Computed values

Calculations on titanium diffusion via vacancies in Ni$_3$Si [Pm$\bar{3}$m] (Ni sublattice, paired with V_Ni, rich limits at the elemental references or the onset of spontaneous vacancy formation, other compounds not considered) with r²SCAN (remark: this method missed its lab check; an upper bound; diffusion in real samples may be far faster) yield an activation energy of diffusion with equilibrium vacancies (Ni-rich) of 2.54 eV and an activation energy of diffusion with equilibrium vacancies (Si-rich) of 1.96 eV.